Simulation summary

When single O atom on free-standing 1L h-BN with a four-atom vacancy of one N plus its three first neighbours is calculated with RPBE-D3(0) on r2SCAN+rVV10 geometries (remark: r2SCAN+rVV10 missed the one such barrier measured; bonds of the sheet break open; only between two bound sites, not for getting free; leaving the opening costs more; partly strain, at r2SCAN+rVV10's lattice constant; this method shows no barrier at that structure), the permeation barrier from the most stable adsorption site is -0.04 eV.
When isolated Re atom on defective free-standing ML InSe (one V_Se, upper face) is calculated with RPBE on r2SCAN+rVV10 geometries (remark: not checked against measurements; assumes that the spin changes freely; leaving the opening costs more), the energy barrier for passing through the monolayer from its lowest-energy site is 2.64 eV.